First-principles data

V2BC (Amm2) | r2SCAN meta-GGA | average volume per atom 9 A^3/atom